SnInAg (P3m1) by PET-OMAD-S (machine-learned potential) -> shear modulus (Hill average) 11.45 GPa, Young's modulus (Hill average) 32.24 GPa, elastic constant C11 67.06 GPa, elastic constant C12 46.14 GPa, elastic constant C13 56.40 GPa, elastic constant C33 92.09 GPa
Sc2GaAlO6 (R3), Sn substituting for Ga, 1 in 4 by HSEsol -> theoretical widest gap near the Fermi level 3.869 eV, theoretical gap between filled and empty levels 1.201 eV, net spin moment of the cell 1 μB, largest spin moment on one atom 0.164 μB
WMo (Pmm2), (010) surface, 11.1 Å film by PBEsol -> mean distance to the nearest neighbour 2.659 Å, distance between the film's outermost nuclei 8.743 Å, shortest distance between two atoms 2.638 Å
MoSeTe (P-6m2), Bi-for-Te substitution (Bi_Te), 1 in 8 by rev-vdW-DF2 -> lattice constant a 3.405 Å, lattice constant c 13.66 Å, mean distance from the doped site to its 3 nearest neighbours 2.873 Å, change in volume per atom 0.351 %
PtSeTe (P3m1), (11-20) surface plane, 9.8 Å film by optB88-vdW -> work function 4.86 eV
ordered CoGe0.5Si0.5 (P21), (001) surface plane, 4.5 Å film by PBE -> work function 4.44 eV
Hf4N3 (R3m), B-for-N substitution (B_N) (site 1 of 3), 16.7% B by PBE (remark: doubtful: the average over energy may be far from the value at the Fermi level itself, and can even change the other way) -> density of states within about 0.4 eV of the Fermi level 0.515 states/eV per atom
MgZnO2 (Cm) by PBE0@PBE -> theoretical band gap 4.44 eV [measured: Mg0.5Zn0.5O (alloy): band gap 4.5 eV (film)]
HgGeSe2 (Pmn21) by PW91 -> hole mass (harmonic mean over directions) 0.297 m_e
CdAs2 (I4122), Ag substituting for Cd, 1 in 8 by PBE+D3(BJ) -> theoretical widest gap near the Fermi level 0.283 eV, theoretical gap between filled and empty levels 0.000 eV [measured: undoped CdAs2 (I4122): band gap 1.0 eV (approximate value, crystalline)]
vacancy-ordered double perovskite WRb2Cl6 (Fm-3m), (111) surface plane, 17.0 Å film by r²SCAN+rVV10 -> density of states within about 0.2 eV of the Fermi level 1.238 states/eV per atom
InMg4Sb (R-3m) by MACE-MPA-0 (machine-learned potential) -> shear modulus (Hill average) 14.60 GPa, Young's modulus (Hill average) 38.97 GPa, elastic constant C11 59.29 GPa, elastic constant C12 29.58 GPa, elastic constant C13 29.32 GPa, elastic constant C33 58.48 GPa